First-principles data

* amorphous InGaZnO4 of low density (5.53 g/cm³), Ga atom (bonded to 4 O; 3.57 Å from the defect) at an O vacancy (charge +2; the missing O was bonded to 2 In and 1 Zn; nearest metals Zn at 2.8 Å, In at 2.9 Å, Zn at 3.2 Å, In at 3.3 Å and Ga at 3.6 Å): r²SCAN (remark: not checked against measurements; a learned potential made the glass; without the cell's charged background, about 0.2 eV higher per unit of positive charge; with the core hole its sign may differ) Ga 1s XPS binding energy shift (initial-state approximation) referenced to the mean of all Ga sites in the defect-free film 0.18 eV, Ga 1s binding energy shift without final-state effects, relative to the same atom in the absence of the defect 0.06 eV